Calculated properties

RuO4 adsorbed on a full inhibitor layer of C6H6 (bound by C6H6 → C6H6*; 2.5 per nm²) on clean Ru(0001) (at a gas pressure of 10 Pa, in a 1.57 nm² simulation cell) was studied in transition-state theory on optB88-vdW//r²SCAN+rVV10 (remark: not checked against measurements; with estimated vibrations), where its base-10 logarithm of the equilibrium fractional coverage of the intact adsorbate at 250 °C, without reactions equals 0.0.

Dichlorodimethylsilane adsorbed on amorphous Si3N4 surface with 4.3 NH2 nm⁻² and 4.3 NH nm⁻² (at a gas pressure of 10 Pa, in a 1.16 nm² simulation cell) was studied in transition-state theory on HSE06-D3(BJ)//r²SCAN+rVV10 (remark: not checked against measurements; one patch of a glass that a learned potential made; the slab has a lower form), where its base-10 logarithm of the equilibrium fractional coverage of the intact adsorbate at 250 °C, without reactions equals -6.7.

Tricarbonyl(cycloheptatriene)molybdenum adsorbed on OH-terminated amorphous Ta2O5 (4.7 OH nm⁻²) (at a gas pressure of 10 Pa, in a 1.27 nm² simulation cell) was studied in transition-state theory on ωB97M-V//r²SCAN+rVV10 (remark: not checked against measurements; one patch of a glass that a learned potential made; the slab has a lower form), where its base-10 logarithm of the equilibrium fractional coverage of the intact adsorbate at 250 °C, without reactions equals -1.9.

Within transition-state theory on r²SCAN+rVV10, bis(cyclopentadienyl)dimethylhafnium adsorbed on bare C54-TiSi2(001) (1.57 nm² cell, gas at 10 Pa) (remark: not checked against measurements; a lower, reacted state exists; the slab has a lower form) is found to have a base-10 logarithm of the equilibrium fractional coverage of the intact adsorbate at 250 °C, without reactions of -0.7.

(diethylamino)trimethylsilane adsorbed on amorphous SiO2 with 4.1 OH per nm² (1.45 nm² cell, gas at 10 Pa) was studied in transition-state theory on HSE06-D3(BJ)//r²SCAN+rVV10 (remark: not checked against measurements; one patch of a glass that a learned potential made; the slab has a lower form), where its base-10 logarithm of the equilibrium fractional coverage of the intact adsorbate at 250 °C, without reactions equals -4.6.

MoCl5 adsorbed on a full inhibitor layer of N,N-dimethylaniline (bound by PhNMe2 → C8H10N* + ½ H2; 2.0 per nm²), less one molecule per cell, on clean W(110) (at a gas pressure of 10 Pa, in a 1.48 nm² simulation cell) was studied in transition-state theory on rev-vdW-DF2//r²SCAN+rVV10 (remark: not checked against measurements; with estimated vibrations), where its base-10 logarithm of the equilibrium fractional coverage of the intact adsorbate at 400 °C, without reactions equals 0.0.

MoO2Cl2 adsorbed on a full inhibitor layer of acetylacetone (enol) (bound by Hacac → C5H7O2* + ½ H2; 3.3 per nm²), less one molecule per cell, on bare Mo(110) (1.54 nm² cell, gas at 10 Pa) was studied in transition-state theory on rev-vdW-DF2//r²SCAN+rVV10 (remark: not checked against measurements; its electronic state is in doubt; with estimated vibrations), where its base-10 logarithm of the equilibrium fractional coverage of the intact adsorbate at 400 °C, without reactions equals 0.0.

Within transition-state theory on optB88-vdW//r²SCAN+rVV10, tricarbonyl(trimethylenemethane)ruthenium adsorbed on a full inhibitor layer of 1,3-dimethylimidazol-2-ylidene (bound by IMe → C5H7N2* + ½ H2; 3.4 per nm²) on clean Cu(111) (at a gas pressure of 10 Pa, in a 1.48 nm² simulation cell) (remark: not checked against measurements; with estimated vibrations) is found to have a base-10 logarithm of the equilibrium fractional coverage of the intact adsorbate at 250 °C, without reactions of -8.6.